DFT results

At the WC level, a (001)-oriented film of W₂Re (~13 Å thick ({110} of the parent cubic lattice)) shows a D(EF) of 0.897 states/eV per atom.
At the PBEsol level, orthorhombic ordered W₀.₅Mo₀.₅Si₂(110) surface (Imma) (film 3.9 angstroms in thickness) shows a surface energy per unit area of 2.8 J/m².